{"compound": "D019 Ti3In", "space_group": "P63/mmc", "system": "Al substituting for Ti, 1 in 18", "method": "r²SCAN", "average DOS within approximately ±0.4 eV of the Fermi level [states/eV per atom]": 1.100}
{"compound": "ordered Hf0.75Zr0.25C", "space_group": "P4/mmm, #123", "system": "neutral hydrogen at an interstitial site, 32-atom host supercell", "method": "r²SCAN", "maximum change in position of a host atom [Å]": 0.088}
{"compound": "AgHg2GaSeS3", "space_group": "Cm, #8", "method": "HSE06", "reciprocal of the direction-averaged inverse hole effective mass [m₀]": 0.333, "formation energy referenced to the I-42m phases of AgHg2GaSe4 and AgHg2GaS4 [meV atom⁻¹]": 3.229}
{"compound": "HfNi2Ru4Zn", "space_group": "Amm2, #38", "method": "MACE-MPA-0 (machine-learned potential)", "aggregate shear-wave velocity VS [km/s]": 2.210, "Debye temperature from elastic constants [K]": 306.5}
{"compound": "Pt7Zn2", "space_group": "P-31m, #162", "method": "PET-OMAD-S (machine-learned potential)", "C44 [GPa]": 48.46, "highest Γ-point phonon frequency of the simulation cell [cm^-1]": 199.1, "Poisson's ratio from the Hill-averaged bulk and shear moduli": 0.364, "aggregate compressional wave velocity VP [km/s]": 4.119, "aggregate shear-wave velocity VS [km/s]": 1.905, "Debye temperature from elastic constants [K]": 261.3}
{"compound": "CsVSSe2", "space_group": "P-1, #2", "method": "PET-OMat-S (machine-learned potential)", "formation enthalpy [eV/atom]": -0.94}
{"compound": "CrW5Pt2", "space_group": "P-4m2, #115", "method": "r²SCAN", "remark": "doubtful: it includes the strain energy of another functional's geometry", "formation energy referenced to the Pm-3n phases of Cr3Pt and W3Pt [meV atom⁻¹]": -18.50}
{"compound": "BaPt4Si4", "space_group": "I4/m, #87", "system": "(001)-oriented surface, 4.6 Å thick film", "method": "PBEsol", "remark": "doubtful", "average DOS within approximately ±0.2 eV of the Fermi level [states/eV per atom]": 0.332}